Calculated properties

| Crystal | Symmetry | Method | Remark | Result |
|---|---|---|---|---|
| LaYAl2O6 | Fm-3m | MACE-MPA-0 (machine-learned potential) | - | G_VRH 127.5 GPa; Young's modulus (Voigt–Reuss–Hill average) 314.6 GPa; elastic stiffness constant C11 341.8 GPa; elastic stiffness constant C12 124.3 GPa; elastic stiffness constant C44 141.8 GPa |
| KLaHf₂O₆ | P4/mmm | HSEsol | - | calculated band gap Eg 4.9 eV |
| ordered Si₃.₅Ge₁.₅C₂ | Cm | PET-OMAD-S (machine-learned potential) | - | mean atomic volume 14 Å³/atom |
| RuCoAl₂ | P4/mmm | GGA-PBEsol | - | density of states at the Fermi level 0.559 states/eV per atom; average Fermi velocity 3.926 10⁵ m/s |
| beta-HfNBr | - | r²SCAN+rVV10 | - | min. optical phonon freq. at Γ (imag. as negative) 84.12 cm⁻¹ |
| Ir2Ni6GeSi7 | Pm | SevenNet-l3i5 (machine-learned potential) | without LO-TO splitting | highest Γ-point phonon frequency 401 cm⁻¹ |
| hexagonal Ni₂In | - | PW91 | doubtful | density of states within about 0.2 eV of the Fermi energy 0.618 states/eV per atom |
| Sc5Co4Si6 | Immm | GGA-PBE | - | maximum atom-resolved spin moment 0.000 μB |